Computed values

We ran mBEEF on Sn substituting for Al (site 4 of 4) in WMoCuAl9 (space group P312) (1 in 27) (remark: doubtful: it includes the strain energy of another functional's geometry) and found that its ΔE_sub is 0.89 eV.

When Ti incorporated on the Sc sublattice (Ti_Sc) in LaSc2In3 (space group P4/mmm, tetragonal) (1 in 8) is calculated with HSE06, the ΔE_sub is 1.18 eV.

We ran r2SCAN on Ba incorporated on the Sr sublattice (Ba_Sr) in SrMgInAl2 (space group Imm2, orthorhombic) (1 in 9) and found that its ΔE_sub is -0.03 eV.

When Hg incorporated on the Al sublattice (Hg_Al) in SrTiPt2Al (space group I-4m2, tetragonal) (1 in 5) is calculated with r2SCAN, the ΔE_sub is 1.31 eV.

We ran r2SCAN on Fe incorporated on the vanadium sublattice (Fe_V) in ZrVN2 (space group I41/amd, tetragonal) (1 in 8) (remark: not the ground state) and found that its ΔE_sub is 1.81 eV.

When Cu incorporated on the Li sublattice (Cu_Li) in LiInW2O8 (space group C2/c, monoclinic) (1 in 4) is calculated with HSE06 (remark: doubtful: it includes the strain energy of another functional's geometry), the ΔE_sub is 3.45 eV.

When Cr incorporated on the Cu sublattice (Cr_Cu) (site 1 of 2) in enargite-type Cu3SbS4 (1 in 12) is calculated with PBEsol, the ΔE_sub is -0.52 eV.

We ran PBEsol on Au incorporated on the Pd sublattice (Au_Pd) (site 4 of 4) in LaPd8In2 (space group P-1, triclinic) (1 in 24) and found that its ΔE_sub is 0.12 eV.

When S incorporated on the P sublattice (S_P) in Rh3P2 (space group C222, orthorhombic) (1 in 12) is calculated with r2SCAN, the ΔE_sub is 0.65 eV.

When Pb incorporated on the Sb sublattice (Pb_Sb) (8-fold site) in YbMnSb2 (space group P4/nmm, tetragonal) (1 in 16) is calculated with MS1 (remark: doubtful: it includes the strain energy of another functional's geometry), the ΔE_sub is 0.51 eV.

We ran PET-OMat-S+D3(BJ) (machine-learned potential) on Si incorporated on the P sublattice (Si_P) (next to 4 Al) in In2Al5P3As4 (space group R3m, rhombohedral) (1 in 9) and found that its ΔE_sub is 2.09 eV.

When Ti substituting for Rh in CsCl-type RhIn (space group Pm-3m) (1 in 16) is calculated with PET-OMat-S (machine-learned potential), the ΔE_sub is 1.10 eV.

When Zr incorporated on the Ta sublattice (Zr_Ta) (next to 8 Co and 4 Ru) in Ta2Ru3Co3 (space group P-4m2, tetragonal) (1 in 8) is calculated with PBEsol, the ΔE_sub is 0.30 eV.

We ran r2SCAN on Ge incorporated on the B sublattice (Ge_B) in SrYBS4 (space group P21/m, monoclinic) (1 in 4) and found that its ΔE_sub is 2.15 eV.

We ran PET-OMat-S (machine-learned potential) on Au substituting for Si in Ta2Si (space group I4/mcm) (1 in 8) and found that its ΔE_sub is 2.16 eV.

We ran r2SCAN on Zn substituting for Pt in Y2Pt (space group Pnma) (1 in 8) and found that its ΔE_sub is 2.36 eV.